At the rev-vdW-DF2//r2SCAN+rVV10 level, the reaction GeH4(g) → GeH3* + H* (dissociative adsorption; GeH3 goes to the In rest atom and H to the In adatom) at an adatom and the nearest rest atom (bare In and bare In) on clean InN(0001)-2×2 with In adatoms (1.30 nm² cell) (remark: not checked against measurements; its electronic state is in doubt; the path was followed in a higher electronic state) shows an overall reaction energy, from the separated reactants to the product of -1.14 eV.
According to r2SCAN+rVV10//rev-vdW-DF2, the dissociation of adsorbed CH3CNCH3 into adsorbed CH3N and CH3C on the Al-terminated NiAl(100) surface (remark: not checked against measurements) has an energy of reaction with all species adsorbed separately of 0.11 eV.
At the optB88-vdW//rev-vdW-DF2 level, the dissociation of adsorbed HCOOH into adsorbed COOH and H on Rh(211) at an EtCp precoverage of 1.7 nm⁻² (slab cell with a surface area of 1.78 nm²) (remark: not checked against measurements) shows an energy of reaction with all species adsorbed separately of -0.60 eV.
According to r2SCAN+rVV10//rev-vdW-DF2, the reaction CCHCH2CHCCHCH2CO* → CCHCH2CHCCHCHCO* + H* on Pt(111) (remark: not checked against measurements) has an energy of reaction with all species adsorbed separately of -0.28 eV.